{"compound": "α-cristobalite SiO2(101) with a single-silanol density of 4.9 nm⁻²", "system": "band of the O-H stretch of weakly hydrogen-bonded OH bonded to Si (2 modes per cell) at the reacting site after the step O-HfCl3* + O → O-HfOCl2* + Cl (earlier: HfCl4 binds at O-H and loses Cl as HCl), cell area 1.6 nm²", "method": "r2SCAN+rVV10", "remark": "such values missed their lab check in r2SCAN+rVV10; the product may have lower forms", "intensity-weighted band center in the harmonic approximation [cm-1]": 3764, "harmonic band position after H → D exchange [cm-1]": 2741}
{"compound": "Si(001)-(2×1) slab with the remaining surface sites passivated by hydrogen", "system": "band of the twist of GeH2 bonded to two Ge (one mode per cell) at the reacting site after the step Ge2H6(g) → Ge2H5* + H* (at the two atoms of one dimer (bare Ge and bare Ge)), cell area 2.4 nm²", "method": "r2SCAN+rVV10", "remark": "the product may have lower forms", "harmonic normal-mode frequency [cm-1]": 626, "harmonic band position after H → D exchange [cm-1]": 448}
{"compound": "β-Si3N4(0001) with 6.0 NH2/nm² and 6.0 NH/nm²", "system": "band of the rock of NH2 bonded to Si (5 modes per cell) at the reacting site before the step Mo(CO)6 → Mo(CO)5* + CO, cell area 1.5 nm²", "method": "r2SCAN+rVV10", "remark": "such values missed their lab check in r2SCAN+rVV10", "intensity-weighted band center in the harmonic approximation [cm-1]": 882, "harmonic band position after H → D exchange [cm-1]": 706}